Within r²SCAN+rVV10, a neutral Pb atom on Si's site in H-covered Si(001)-2×1, strained by +3.0% in its plane (2.51 nm² cell) is found to have an avg. Pb-host bond length (top atomic layer) of 2.67 angstrom, a mean distance from Pb in the second atomic layer to its bonded host neighbours of 2.65 angstrom, a mean host–Pb bond length for substitutional Pb in the third atomic layer between the dimer rows of 2.65 angstrom, a mean Pb–host bond length at a layer-3 site under a dimer row of 2.61 angstrom, a mean Pb–host bond distance at a fourth-layer site between the dimer rows of 2.63 angstrom and a mean Pb–host bond length at a layer-4 site under a dimer row of 2.58 angstrom.